RPBE gives diffusion of Ti along the Rh(111)–TaN(0001) coincidence boundary, with Ta-terminated WC-type TaN (16:13 coincidence cell, rotation angle 13.9°, TaN strained by 1.5% and 1.5%) (remark: the same calculation in r2SCAN missed its lab check; an idealized interface) an energy of substitutional Ti above the most favourable Ti configuration there of 0.00 eV and an excess energy of the Ti_Rh–V_Rh defect complex over the most favorable Ti state there of 1.21 eV.